Crystal	Space group	Functional	Result
potassium bismuth fluoride K2BiF8	No. 12	r2SCAN	mean Bader charge (K) 0.92 e; mean Bader charge (Bi) 3.03 e; mean Bader charge (F) -0.61 e
AgSnAsS4	No. 74	r2SCAN	energy above hull 53 meV/atom; cohesive energy 3.23 eV/atom; density 4.60 g/cm³; formation energy with spin-orbit coupling -0.256 eV/atom
La-Co-Cu compound La2CoCu	No. 123	r2SCAN	states at the Fermi level per eV per atom of its element (La 5d) 0.86; states at the Fermi level per eV per atom of its element (La 4f) 0.12; states at the Fermi level per eV per atom of its element (Co 3d) 0.35; states at the Fermi level per eV per atom of its element (Cu 3d) 0.12
MgHfTeO6	P-31c	r2SCAN	hole mass (in the ab plane) 9.9 m_e; hole mass (along c) 2.0 m_e
Dy-Tl compound Dy2Tl	No. 59	r2SCAN	permittivity at 633 nm (ε1) -0.08; permittivity at 633 nm (ε2) 18
nickel palladium germanide NiPdGe2	No. 26	r2SCAN	colour CIELAB (L*) 79; colour CIELAB (a*) -1; colour CIELAB (b*) 3; colour CIELAB (C*) 3
CeBr2	R3m	HSE06	theoretical band gap 1.1 eV
LiTlSr2Br6	R3	r2SCAN+rVV10	hole mass (in the ab plane) 5.8 m_e; hole mass (along c) 5.5 m_e
Nb-Pd-Pt compound NbPd2Pt	No. 139	r2SCAN	mean Bader charge (Nb) 1.57 e; mean Bader charge (Pd) -0.37 e; mean Bader charge (Pt) -0.84 e
thallium titanium fluoride TlTiF4	No. 15	r2SCAN+U	energy of formation -3.2 eV per atom
Ba-Sr-Ni compound BaSrNi3	No. 156	r2SCAN+rVV10	reflectance (450 nm) 47 %; reflectance (550 nm) 47 %; reflectance (633 nm) 49 %; reflectance (650 nm) 50 %
Y-Mg-Pd-Ga compound YMgPd2Ga2	No. 164	r2SCAN	field gradient Vzz (Pd) 5.80 ×10²¹ V/m²; field gradient's asymmetry (Pd) 0.00; quadrupole coupling size (Pd) 92.5 MHz; highest NQR line (Pd) 27.8 MHz; field gradient Vzz (Ga) 8.40 ×10²¹ V/m²; field gradient's asymmetry (Ga) 0.00
hexagonal GaTe	No. 194	r2SCAN+rVV10	mean electron mass 0.27 electron masses
TlGeF5	C2/c	r2SCAN	nearest neighbours (Ge–F) 1.76 Å; nearest neighbours (Tl–F) 2.82 Å
cesium mercury fluoride CsHgF4	No. 15	r2SCAN	electron density of states mass 22 m_e; effective density of conduction states at 300 K 2.6e+21 per cm³; distance to the next conduction band of its spin 0.00 eV; hole mass 30 m_e; hole density of states mass 24 m_e; effective density of valence states at 300 K 2.9e+21 per cm³
Tl3Tm2SbS6	No. 12	r2SCAN+rVV10 shifted to the HSE06 gap	refractive index at 589 nm (along b) 3.56; refractive index at 589 nm (at 35° from c) 3.55; refractive index at 589 nm (at 18° from a) 3.62